Calculations on zinc-blende ZnS [F-43m] with vdW-DF3-opt2 yield a calculated band-gap energy of 2.0 eV. In the lab, it shows a band gap of 3.54 eV (β, 300 K).

Calculations on Cu<sub>2</sub>TiSTe<sub>2</sub> [C2/m] (at the lattice parameters of Cu<sub>2</sub>ZrSTe<sub>2</sub>) with DFT (PBEsol) (remark: doubtful: the gap is so narrow that the bands may be crossed or inverted) yield a calculated band-gap energy of 0.1 eV.

With HISS, we obtain for Sc<sub>4</sub>Ga<sub>3</sub>N<sub>7</sub> [R3m] (at the lattice parameters of Sc<sub>4</sub>In<sub>3</sub>N<sub>7</sub>) a calculated band-gap energy of 2.3 eV.

With hybrid DFT (HSE06), we obtain for ScTi<sub>5</sub> [P-62m] (at the lattice parameters of ScZr<sub>5</sub>) a calculated band-gap energy of 0.0 eV.

With DFT (PBEsol), we obtain for manganese distannide [P4/mmm] (remark: not the ground state) a calculated band-gap energy of 0.0 eV.

With r2SCAN+D3(BJ), we obtain for HgGaSTe [P-3m1] a calculated band-gap energy of 0.0 eV.

Calculations on Mg<sub>4</sub>SnSe<sub>2</sub>Te<sub>3</sub> [R3m] (-1% (0001) biaxial strain) with hybrid DFT (HSE06) yield a calculated band-gap energy of 0.4 eV.

Calculations on Pt<sub>2</sub>AgGa [I4/mmm] with hybrid DFT (HSE06) yield a calculated band-gap energy of 0.0 eV.

Calculations on AgTlSe<sub>2</sub> [R-3m] (-1.2% (11-20) biaxial strain) with hybrid DFT (HSE06) (remark: doubtful: the cells may differ in a second way, such as a distortion that only some of them made, so their differences needn't come from the stated change) yield a calculated band-gap energy of 0.0 eV. In experiments on unstrained AgTlSe2 (phase not stated), the band gap is 0.72 eV.

With WC, we obtain for CaLaZr2O6 [R32] a calculated band-gap energy of 0.0 eV.

Calculations on AlBAs<sub>2</sub> [P-4m2] (-2% (100) biaxial strain) with HSE12s yield a calculated band-gap energy of 0.9 eV.

With hybrid DFT (HSE06), we obtain for La<sub>2</sub>Ga<sub>2</sub>TeSe<sub>3</sub> [Pm] a calculated band-gap energy of 0.8 eV.

With r2SCAN0, we obtain for BiSbGeO<sub>5</sub> [Cm] (+2.4% [001] uniaxial strain) a calculated band-gap energy of 4.6 eV.

With hybrid DFT (HSE06), we obtain for CsCd<sub>2</sub>GaSe<sub>4</sub> [I-42m] a calculated band-gap energy of 1.1 eV.

Calculations on Li<sub>5</sub>HBr<sub>3</sub>F [Cm] with hybrid DFT (HSE06) yield a calculated band-gap energy of 5.2 eV.

With optB86b-vdW, we obtain for Sr2Ca3Bi2O2 [P-4m2] a calculated band-gap energy of 0.7 eV.

With HSE03, we obtain for Ge<sub>3</sub>Si<sub>3</sub>C<sub>2</sub> [R3m] a calculated band-gap energy of 0.0 eV.

Calculations on 2H-tungsten diselenide with hybrid DFT (HSE06) yield a calculated band-gap energy of 1.5 eV. As measured, it has a band gap of 1.2 eV (n-type).

Calculations on MoHfSe₂Te₂ [P3m1, No. 156] with hybrid DFT (HSE06) yield a calculated band-gap energy of 0.0 eV.

Calculations on B8 barium oxide with DFT (r2SCAN) yield a calculated band-gap energy of 2.9 eV. In experiments on BaO (rocksalt, Fm-3m), the band gap is 4.0 eV.

Calculations on MgZnGaAl<sub>2</sub> [I4mm] with r2SCAN-L yield a calculated band-gap energy of 0.0 eV.

Calculations on Ti<sub>3</sub>C<sub>2</sub>N [Immm] with hybrid DFT (HSE06) yield a calculated band-gap energy of 0.0 eV.

With rMGGAC, we obtain for Co<sub>2</sub>ZnSn [Fm-3m] (+1.6% (110) biaxial strain) a calculated band-gap energy of 0.0 eV.

With AM05, we obtain for Ga<sub>4</sub>BAs<sub>5</sub> [I-4m2] a calculated band-gap energy of 0.5 eV.